Calculated properties

r2SCAN+rVV10 predicts that the reaction O-H* + Ru(EtCp)2 → O-Ru(EtCp)* + EtCpH (Ru(EtCp)2 = bis(ethylcyclopentadienyl)ruthenium) at a full inhibitor layer of 2,2,6,6-tetramethyl-3,5-heptanedione (enol) (bound by Hthd + OH* → C11H19O2* + H2O; 1.4 per nm²), less one molecule per cell, on amorphous SiO2 with 4.1 OH per nm² (1.45 nm² cell) (remark: one patch of a glass that a learned potential made; the slab has a lower form) has a reacting H-C distance at the transition state of 1.39 Å, a reacting Ru-O distance at the transition state of 2.22 Å, a reacting O-H distance at the transition state of 1.21 Å, a minimum reacting Ru-C separation at the transition state among 5 of 2.18 Å and a longest reacting Ru–C distance at the TS (of 5) of 3.03 Å.

r2SCAN+rVV10 predicts that the reaction O-H* + Mo(PhEt)2 → O-Mo(PhEt)(PhEt·H)* (Mo(PhEt)2 = bis(ethylbenzene)molybdenum) at a full inhibitor layer of acetylacetone (enol) (bound by Hacac + OH* → C5H7O2* + H2O; 3.6 per nm²) on a-Al2O3 (7.2 OH/nm²) (lateral cell area: 1.11 nm²) (remark: one patch of a glass that a learned potential made; the slab has a lower form) has a reacting H-C distance at the transition state of 1.49 Å, a reacting Mo-O distance at the transition state of 2.36 Å, a reacting O-H distance at the transition state of 1.23 Å and a reacting Mo-C distance at the transition state of 2.98 Å.

r2SCAN+rVV10 predicts that the reaction N-H* + HfCp2Me2 → N-Hf(C5H5)2Me* + CH4 (HfCp2Me2 = bis(cyclopentadienyl)dimethylhafnium) at a full inhibitor layer of acetylacetone (enol) (bound by Hacac + NH2* → C5H7O2* + NH3; 3.4 per nm²), less one molecule per cell, on a-Si3N4 with 4.3 NH2/nm² and 4.3 NH/nm² (lateral cell area: 1.16 nm²) (remark: one patch of a glass that a learned potential made; the slab has a lower form) has a reacting H-C distance at the transition state of 1.36 Å, a reacting Hf-N distance at the transition state of 2.48 Å, a reacting N-H distance at the transition state of 1.29 Å and a reacting Hf-C distance at the transition state of 2.58 Å.

r2SCAN+rVV10 gives the reaction O-H* + Ru(EtCp)2 → O-Ru(EtCp)* + EtCpH (Ru(EtCp)2 = bis(ethylcyclopentadienyl)ruthenium) at a full inhibitor layer of (dimethylamino)trimethylsilane (bound by SiMe3(NMe2) + H* → SiC3H9* + C2H7N; 3.9 per nm²), less one molecule per cell, on a-Ta2O5 (4.7 OH/nm²) (lateral cell area: 1.27 nm²) (remark: one patch of a glass that a learned potential made; the slab has a lower form) a reacting H-C distance at the transition state of 1.10 Å, a reacting Ru-O distance at the transition state of 2.84 Å, a reacting O-H distance at the transition state of 2.22 Å, a minimum reacting Ru-C separation at the transition state among 5 of 2.16 Å and a longest reacting Ru–C distance at the TS (of 5) of 2.53 Å.

r2SCAN+rVV10 predicts that the reaction [C6H5N]H* + Ru(EtCp)(NC4H4) → [C6H5N]Ru(NC4H4)* + EtCpH (Ru(EtCp)(NC4H4) = (ethylcyclopentadienyl)(pyrrolyl)ruthenium) at a full inhibitor layer of aniline (bound by aniline → C6H6N* + ½ H2; 1.9 per nm²) on bare Ru(0001) (1.57 nm² cell) (remark: other bonds change too) has a reacting H-C distance at the transition state of 1.30 Å, a reacting Ru-N distance at the transition state of 1.98 Å, a reacting N-H distance at the transition state of 1.41 Å, a minimum reacting Ru-C separation at the transition state among 5 of 2.27 Å and a longest reacting Ru–C distance at the TS (of 5) of 3.34 Å.

r2SCAN+rVV10 predicts that the reaction O-H* + Ru(EtCp)2 → O-Ru(EtCp)* + EtCpH (Ru(EtCp)2 = bis(ethylcyclopentadienyl)ruthenium) at a full inhibitor layer of (dimethylamino)trimethylsilane (bound by SiMe3(NMe2) + H* → SiC3H9* + C2H7N; 3.0 per nm²), less one molecule per cell, on hydroxylated m-ZrO2(-111) slab carrying 4.5 bridging OH per nm² (lateral cell area: 1.33 nm²) has a reacting H-C distance at the transition state of 1.32 Å, a reacting Ru-O distance at the transition state of 2.04 Å, a reacting O-H distance at the transition state of 1.32 Å, a minimum reacting Ru-C separation at the transition state among 5 of 2.17 Å and a longest reacting Ru–C distance at the TS (of 5) of 3.05 Å.

r2SCAN+rVV10 gives the reaction O-H* + HfCp2Me2 → O-Hf(C5H5)Me2* + CpH (HfCp2Me2 = bis(cyclopentadienyl)dimethylhafnium) at a full inhibitor layer of butanethiol (bound by BuSH + OH* → C4H9S* + H2O; 3.3 per nm²) on a-HfO2 (6.7 OH/nm²) (lateral cell area: 1.19 nm²) (remark: a surface atom is drawn up, over an unknown barrier; an unconfirmed saddle; one patch of a glass that a learned potential made) a reacting H-C distance at the transition state of 1.36 Å, a reacting Hf-O distance at the transition state of 2.04 Å, a reacting O-H distance at the transition state of 1.30 Å, a minimum reacting Hf-C separation at the transition state among 5 of 2.92 Å and a longest reacting Hf–C distance at the TS (of 5) of 3.71 Å.